DFT results

Formula  Case  Functional  Remark  Result
Si(100)-p(2×2) (clean, buckled dimers)  surface Si atom (bonded to H and 3 Si; 0.3 Å below the adsorbate-free surface's top heavy atom) beside reacted MeSH (split into CH3S (on Si) and H (on Si)), adsorption density 0.85 nm⁻²  HSE06 ΔSCF on r2SCAN+rVV10 geometries  its lab check passed, but had no case like this; other products may be lower  Si 2p3/2 XPS peak position on a binding-energy scale zeroed at the adsorbate-free surface's vacuum level and calibrated with one measured line 104.39 eV; Si 2p3/2 chemical shift referenced to the substrate's own Si 2p3/2 line 0.09 eV
OH-terminated amorphous SiO2 (4.1 OH nm⁻²)  Si atom (in C4H11O3Si; bonded to 3 O, and to O of the surface) of the adsorbed product of the step O-Si(OEt)3* + H2O → O-Si(OH)(OEt)2* + EtOH (earlier: Si(OEt)4 binds at O-H and loses OEt as EtOH), adsorption density 0.69 nm⁻²  r2SCAN ΔSCF on r2SCAN+rVV10 geometries  its lab check passed, but had no case like this; one small patch, and a learned potential made the glass; the surface is metastable, as it has a lower form; the product may have lower forms  Si 2p3/2 XPS peak position on a binding-energy scale zeroed at the adsorbate-free surface's vacuum level and calibrated with one measured line 108.16 eV; Si 2p3/2 chemical shift referenced to the substrate's own Si 2p3/2 line -0.70 eV; initial-state term of ΔEB(Si 2p3/2) relative to the substrate line -0.93 eV; Si 2p3/2 final-state shift vs. the substrate line 0.23 eV